According to ωB97M-V//ωB97X-D3(BJ), the gas-phase ion-pair formation e⁻ + Si(OH)(OtBu) → Si(OH)⁺ + OtBu⁻ + e⁻ (remark: not checked against measurements) has a 0 K thermochemical threshold energy of 9.54 eV.

According to B2GP-PLYP-D3(BJ)//ωB97X-D3(BJ), the gas-phase dissociative ionization e⁻ + Hf(OMe)4(OH2) → Hf(OMe)4 + H2O⁺ + 2 e⁻ (remark: not checked against measurements) has a 0 K thermochemical threshold energy of 12.89 eV.

According to CCSD(T)//ωB97X-D3(BJ), the gas-phase ion-pair formation e⁻ + BMe2(OMe) → BMe2⁺ + OCH3⁻ + e⁻ (remark: not checked against measurements) has a 0 K thermochemical threshold energy of 10.43 eV.

At the CCSD(T)//ωB97X-D3(BJ) level, the gas-phase dissociative ionization e⁻ + LaCl3(C2H4) → LaCl3⁺ + C2H4 + 2 e⁻ (remark: not checked against measurements) shows a 0 K thermochemical threshold energy of 10.87 eV.

According to ωB97M-V//ωB97X-D3(BJ), the gas-phase dissociative ionization e⁻ + SiH2(NCMe) → SiH(NCMe)⁺ + H + 2 e⁻ (NCMe: acetonitrile) (remark: not checked against measurements) has a 0 K thermochemical threshold energy of 9.21 eV.

At the CCSD(T)//ωB97X-D3(BJ) level, non-resonant production of the Ti⁺/Cl⁻ ion pair by electron impact on gaseous TiCl (remark: not checked against measurements) shows a 0 K thermochemical threshold energy of 7.79 eV.

At the ωB97M-V//ωB97X-D3(BJ) level, the gas-phase dissociative ionization e⁻ + FeCp → Fe + Cp⁺ + 2 e⁻ (remark: not checked against measurements; unsure, as CCSD(T) disagrees; a ground state's spin is unsure) shows a 0 K thermochemical threshold energy of 10.66 eV.

At the B2GP-PLYP-D3(BJ)//ωB97X-D3(BJ) level, the reaction BiI2(g) + e⁻ → BiI⁺(g) + I(g) + 2e⁻ (remark: not checked against measurements) shows a 0 K thermochemical threshold energy of 9.50 eV.

At the B2GP-PLYP-D3(BJ)//ωB97X-D3(BJ) level, the gas-phase ion-pair formation e⁻ + GeH(OMe)3 → GeH(OMe)2⁻ + OCH3⁺ (rearranged) + e⁻ (remark: not checked against measurements) shows a 0 K thermochemical threshold energy of 9.07 eV.

According to CCSD(T)//ωB97X-D3(BJ), the gas-phase dissociative ionization e⁻ + SiOFBr → SiFBr + O⁺ + 2 e⁻ (remark: not checked against measurements) has a 0 K thermochemical threshold energy of 18.91 eV.

According to PBE0-D3(BJ)//ωB97X-D3(BJ), the gas-phase dissociative electron attachment e⁻ + MgF(OH) → MgF + OH⁻ (remark: not checked against measurements) has a 0 K thermochemical threshold energy of 2.80 eV.

At the CCSD(T)//ωB97X-D3(BJ) level, the gas-phase dissociative electron attachment e⁻ + CCl2I2 → CClI2 + Cl⁻ (remark: not checked against measurements) shows a 0 K thermochemical threshold energy of -0.71 eV.